DFT results

## CdZnCl4 [C2/m], sheet, 3 layers
PET-OMAD-S+D3(BJ) (machine-learned potential) results
cleavage energy E_cl: 0.30 J/m²